DFT results

r²SCAN+rVV10 gives the (110) facet of NiAu₄Cu₅ (space group P4/mmm) (film thickness 6.2 Å) a surface energy γ of 1.75 J/m².

r2SCAN meta-GGA predicts that S substituting for N (5-fold site) in BaCaCoN2 (space group C2/m) (25% S) has a N(E) within ~0.4 eV of E_F of 0.329 states/eV per atom, a spin polarization near the Fermi level of -23.08 %, a net spin magnetic moment per cell of 2.872 μB and a largest local spin magnetic moment μ_spin of 1.087 μB.

r²SCAN+SOC gives the (010) facet of TaW₅Mo (space group Fmm2) (film thickness 11.2 Å) a N(E) within ~0.2 eV of E_F of 0.562 states/eV per atom.

DFT (PBEsol) predicts that In₆Bi₂SbSe₃ (space group C2/m) has a calculated density of 7.575 g/cc, a mean nearest-neighbour distance of 2.955 Å, a lattice parameter a of 13.28 Å, a unit cell dimension b of 6.014 Å, a c-axis length of 8.453 Å and a β angle of the conventional unit cell of 107.9 °.

HSE06 hybrid DFT gives a neutral Sb vacancy (8-fold site) in YbMnSb2 (space group P4/nmm) (32-atom cell) (remark: 4f levels left out) a calculated highest occupied to lowest unoccupied eigenvalue gap of 0.000 eV.

HSE06 hybrid DFT predicts that a boron atom occupying a carbon lattice site in Zr₂AuC (space group P6₃/mmc) (1/8 substitution) (remark: doubtful: it includes the strain energy of another functional's geometry) has a substitutional energy of 0.93 eV.

HSE06 hybrid DFT gives Sr₂La₂O₅ (space group Cmce) a calculated maximum bandgap in the neighbourhood of the Fermi energy of 4.966 eV and a calculated highest occupied to lowest unoccupied eigenvalue gap of 4.966 eV.

HSE12 predicts that Ti₃Rh₆Sn₂Ge (space group Immm) has a calculated band gap of 0.00 eV.

HSE06 hybrid DFT predicts that the (100) facet of ordered Sr₀.₈Ca₀.₂S (space group I4/mmm) (film thickness 8.4 Å) has a calculated band gap of 3.09 eV.

DFT (PBEsol) predicts that a neutral antimony monovacancy (site 2 of 7) in InGa₆Sb₇ (space group P1) (28-atom host supercell, chemical potentials taken from the elemental phases) has an E_f of 2.14 eV.

r²SCAN+D4 predicts that a neutral Zn vacancy (site 8 of 8) in Zn8S5Se3 (space group R3m) (48-atom cell, from the pure elements) (remark: doubtful: it includes the strain energy of another functional's geometry) has an E_f of 4.39 eV.

PBEsol+DMFT predicts that L21 CrCo₂In has a largest long-lived d-shell local moment in the paramagnetic state of 3.014 μB and a maximum equal-time d-shell moment of 3.386 μB.

HSE06+D3(BJ) gives a neutral Se interstitial in Sn2Pt3S2Se8 (space group P3m1) (45-atom cell) (remark: doubtful: the average over energy may be far from the value at the Fermi level itself, and can even change the other way) a N(E) within ~0.4 eV of E_F of 0.065 states/eV per atom.

PBEsol+D3(BJ) predicts that a neutral Ca-on-Sr antisite in SrCaSi (space group P31m) (27-atom cell) has a calculated highest occupied to lowest unoccupied eigenvalue gap of 0.000 eV.

DFT (PBEsol) predicts that a palladium atom occupying a nickel lattice site (12-fold site) in Ni₂AuCu (space group P4mm) (1/16 substitution) has a N(E) within ~0.4 eV of E_F of 1.071 states/eV per atom, a spin polarization near the Fermi level of -46.06 %, a net spin magnetic moment per cell of 7.059 μB and a largest local spin magnetic moment μ_spin of 0.526 μB.

DFT (PBEsol) gives an arsenic atom occupying a tin lattice site in YZnSn (space group P6₃/mmc) (1/12 substitution) a substitutional energy of -0.17 eV.

DFT (PBEsol) gives the (110) facet of LaNiBi (space group F4̄3m) (film thickness 4.7 Å) an electron affinity of 2.69 eV.

DFT (PBEsol) predicts that Ba₃Ti₂MnO₉ (space group P3̄m1) has a largest local spin magnetic moment μ_spin of 2.442 μB.

DFT (PBEsol) predicts that Ca2Zn3GaGe4 (space group P-4m2) has a N(E) within ~0.4 eV of E_F of 0.237 states/eV per atom.

HSE06 hybrid DFT gives a neutral tungsten monovacancy (site 2 of 3) in ordered TaW₂.₅Mo₀.₅ (space group Pbam) (32-atom host supercell, chemical potentials taken from the elemental phases) (remark: doubtful: it includes the strain energy of another functional's geometry) an E_f of 5.52 eV.

DFT-LDA predicts that a neutral tin-on-sulfur antisite defect (site 5 of 9) in Sn₈Ge₂S₉Se (space group P1) (40-atom host supercell, chemical potentials taken from the elemental phases) (remark: doubtful: it includes the strain energy of another functional's geometry) has an E_f of 2.09 eV.

N12 predicts that a neutral manganese-on-copper antisite defect (6-fold site) in MnCu₂TeO₆ (space group R3) (40-atom host supercell, chemical potentials taken from the elemental phases) (remark: doubtful: it includes the strain energy of another functional's geometry) has an E_f of -5.82 eV.

r2SCAN meta-GGA predicts that a gallium atom occupying a tin lattice site in Pd₂CuSn (space group P4/mmm) (1/8 substitution) has a substitutional energy of -0.34 eV.

HSE06 hybrid DFT predicts that the (110) surface of Ta5Mo4 (space group I4/mmm) (13.6 Å film) (remark: doubtful: it includes the strain energy of another functional's geometry) has a surface energy γ of 2.87 J/m².